- C3Si (Pmma), +4.5% biaxial strain in the (001) plane, other dimensions held: r2SCANh calculated smallest direct gap 1.702 eV, energy relative to the unstrained cell 64.60 meV/atom, mean in-plane stress, positive in tension 26.52 GPa